According to PBEsol, CrFeCoSn (space group F4̄3m, cubic) (remark: doubtful) has a volume of 13 Å³/atom.